Computed values

Crystal; Space group; Functional; Calculated energy band gap [eV]
CClF3; Cmc21; HSE06; 8.31